Computed values

cubic diamond (carbon), complex of oxygen on a lattice site and aluminum on a lattice site, charge -2, spin 1/2, about C1 symmetry, nucleus: C with 3 C at 1.48 to 1.49 Å, with the most spin | DFT-HSE06 | A_iso(¹³C): 174 MHz | ¹³C anisotropic hyperfine parameter b (A∥ = a + 2b): 70.8 MHz | Voronoi spin population of the atom: 0.598 electrons | N_s↑ − N_s↓ in the atom's PAW sphere: 0.037 electrons | PAW-sphere p spin population of the atom: 0.384 electrons
4H-carborundum, complex of substitutional titanium on the silicon site and substitutional beryllium on the silicon site, 4H polytype, charge -1, spin 1/2, on the hexagonal site of Si and the quasi-cubic site of Si, about C1 symmetry, nucleus: C with 4 Si at 1.89 to 1.90 Å, 2.96 Å from the atom with the most spin | PBEsol on HSE06 geometries | A_iso(¹³C): 7.79 MHz | ¹³C anisotropic hyperfine parameter b (A∥ = a + 2b): 6.60 MHz | Voronoi spin population of the atom: 0.059 electrons